DFT results

Formula; Space group; Case; Functional; Remark; Surface formation energy [J/m^2]
zincblende CdTe; F4̄3m, cubic; (110) surface, 7.0 Å film; revPBE; doubtful: it includes the strain energy of another functional's geometry; 0.2